First-principles data

Within SevenNet-l3i5 (machine-learned potential), In6IrSe2S (space group P1, #1) is found to have a Voigt–Reuss–Hill shear modulus of 8.77 GPa, a Young's modulus (Voigt–Reuss–Hill average) of 23.94 GPa and a Poisson's ratio (Voigt–Reuss–Hill average) of 0.364.
BiInO4 (space group Cmmm, #65) was studied in DFT-PBEsol, where its Voigt–Reuss–Hill shear modulus equals 59.33 GPa, its Young's modulus (Voigt–Reuss–Hill average) equals 157.1 GPa, its Poisson's ratio (Voigt–Reuss–Hill average) equals 0.324, its longitudinal wave velocity of the polycrystalline aggregate equals 5.335 km s⁻¹, its transverse wave speed cT in a polycrystalline solid equals 2.724 km s⁻¹ and its Debye temperature derived from elastic moduli equals 382.4 K.
theta-TaN (space group P-6m2, #187) was studied in PET-MAD-S 1.6 (machine-learned potential), where its Voigt–Reuss–Hill shear modulus equals 220.8 GPa, its Young's modulus (Voigt–Reuss–Hill average) equals 515.8 GPa, its elastic stiffness c11 equals 546.5 GPa, its elastic stiffness c12 equals 133.8 GPa, its elastic stiffness c13 equals 70.61 GPa and its elastic stiffness c33 equals 692.8 GPa. As measured, TaN (hexagonal) has a Young's modulus of 590 GPa.
Ga4InPAs4 (space group R3m, #160) was studied in PET-OMat-S+D3(BJ) (machine-learned potential), where its Voigt–Reuss–Hill shear modulus equals 34.98 GPa, its Young's modulus (Voigt–Reuss–Hill average) equals 89.03 GPa, its elastic stiffness c11 equals 116.7 GPa, its elastic stiffness c12 equals 41.20 GPa, its elastic stiffness c13 equals 34.61 GPa and its elastic stiffness c33 equals 133.6 GPa.
Within DFT-PBEsol, Sc4YGd3O12 (space group Pm, #6) is found to have a Voigt–Reuss–Hill shear modulus of 85.18 GPa, a Young's modulus (Voigt–Reuss–Hill average) of 219.9 GPa, a highest Gamma-point phonon wavenumber of the calculated cell of 655.1 1/cm, a maximum atom-resolved spin moment of 6.850 μ_B, an energy of mixing ΔE_mix (reference states: GdScO3 and YScO3, both in space group Pnma) of 0.334 meV/atom and a Poisson's ratio (Voigt–Reuss–Hill average) of 0.291.
Within DFT-PBEsol, Al5ScN6 (space group P31m, #157) is found to have a Voigt–Reuss–Hill shear modulus of 95.78 GPa, a Young's modulus (Voigt–Reuss–Hill average) of 245.8 GPa, an elastic stiffness c11 of 331.7 GPa, an elastic stiffness c12 of 145.2 GPa and an elastic stiffness c13 of 121.5 GPa.
Within SevenNet-0+D3(BJ) (machine-learned potential), SrS2O6 (space group R3) is found to have a Voigt–Reuss–Hill shear modulus of 6.37 GPa, a Young's modulus (Voigt–Reuss–Hill average) of 16.35 GPa, an elastic stiffness c11 of 28.04 GPa, an elastic stiffness c12 of 16.46 GPa, an elastic stiffness c13 of 0.72 GPa and an elastic stiffness c33 of 25.01 GPa.
W5Ta (space group C2/m, #12) was studied in PET-MAD-S 1.6 (machine-learned potential), where its Voigt–Reuss–Hill shear modulus equals 115.1 GPa, its Young's modulus (Voigt–Reuss–Hill average) equals 293.6 GPa, its Poisson's ratio (Voigt–Reuss–Hill average) equals 0.275, its longitudinal wave velocity of the polycrystalline aggregate equals 4.449 km s⁻¹, its transverse wave speed cT in a polycrystalline solid equals 2.478 km s⁻¹ and its Debye temperature derived from elastic moduli equals 324.4 K.
Within MACE-MPA-0 (machine-learned potential), Cu4CdSn3Bi4 (space group P-43m) is found to have a Voigt–Reuss–Hill shear modulus of 9.53 GPa, a Young's modulus (Voigt–Reuss–Hill average) of 26.97 GPa, a highest Gamma-point phonon wavenumber of the calculated cell of 107.1 1/cm, an energy of mixing ΔE_mix (reference states: CuSnBi and CuCdBi, both in space group F-43m) of -1.485 meV/atom, a Poisson's ratio (Voigt–Reuss–Hill average) of 0.416 and a longitudinal wave velocity of the polycrystalline aggregate of 2.748 km s⁻¹.
Within PET-OMat-S (machine-learned potential), AlCo2Mo (space group Fm-3m, #225) is found to have a Voigt–Reuss–Hill shear modulus of 43.91 GPa, a Young's modulus (Voigt–Reuss–Hill average) of 121.8 GPa, an elastic stiffness c11 of 189.8 GPa, an elastic stiffness c12 of 173.0 GPa, an elastic stiffness c44 of 109.3 GPa and a Poisson's ratio (Voigt–Reuss–Hill average) of 0.386.
Fe4NbZr3P4 (space group Pm, #6) was studied in MACE-MPA-0 (machine-learned potential), where its Voigt–Reuss–Hill shear modulus equals 104.8 GPa, its Young's modulus (Voigt–Reuss–Hill average) equals 270.5 GPa, its highest Gamma-point phonon wavenumber of the calculated cell equals 388.4 1/cm, its energy of mixing ΔE_mix (reference states: ZrFeP and NbFeP, both in space group Pnma) equals 5.362 meV/atom, its Poisson's ratio (Voigt–Reuss–Hill average) equals 0.291 and its longitudinal wave velocity of the polycrystalline aggregate equals 7.009 km s⁻¹.
Within PET-MAD-S 1.6 (machine-learned potential), In3Pd2Sr2 (space group C2/m, #12) is found to have a Voigt–Reuss–Hill shear modulus of 26.44 GPa, a Young's modulus (Voigt–Reuss–Hill average) of 68.26 GPa, a Poisson's ratio (Voigt–Reuss–Hill average) of 0.291, a longitudinal wave velocity of the polycrystalline aggregate of 3.589 km s⁻¹, a transverse wave speed cT in a polycrystalline solid of 1.949 km s⁻¹ and a Debye temperature derived from elastic moduli of 221.5 K.
Within PET-OMat-S (machine-learned potential), Cu3Al4 (space group R-3m) is found to have a Voigt–Reuss–Hill shear modulus of 42.79 GPa, a Young's modulus (Voigt–Reuss–Hill average) of 112.6 GPa, an elastic stiffness c11 of 143.1 GPa, an elastic stiffness c12 of 81.31 GPa, an elastic stiffness c13 of 63.10 GPa and an elastic stiffness c33 of 228.2 GPa.
Within rev-vdW-DF2, GeSbSe3 (space group R-3) is found to have a Voigt–Reuss–Hill shear modulus of 15.70 GPa, a Young's modulus (Voigt–Reuss–Hill average) of 39.90 GPa, an elastic stiffness c11 of 73.55 GPa, an elastic stiffness c12 of 25.67 GPa, an elastic stiffness c13 of 14.98 GPa and an elastic stiffness c33 of 30.97 GPa.
Within PET-OMat-S (machine-learned potential), CoAl6Si2 (space group P-62m) is found to have a Voigt–Reuss–Hill shear modulus of 35.91 GPa, a Young's modulus (Voigt–Reuss–Hill average) of 95.10 GPa, an elastic stiffness c11 of 159.2 GPa, an elastic stiffness c12 of 76.16 GPa, an elastic stiffness c13 of 56.17 GPa and an elastic stiffness c33 of 126.4 GPa.
Within DFT-PBEsol, AgCuMg2K2Se4 (space group P-1, #2) is found to have a Voigt–Reuss–Hill shear modulus of 5.99 GPa, a Young's modulus (Voigt–Reuss–Hill average) of 16.24 GPa, a highest Gamma-point phonon wavenumber of the calculated cell of 335.0 1/cm, a Poisson's ratio (Voigt–Reuss–Hill average) of 0.354, a longitudinal wave velocity of the polycrystalline aggregate of 2.602 km s⁻¹ and a transverse wave speed cT in a polycrystalline solid of 1.235 km s⁻¹.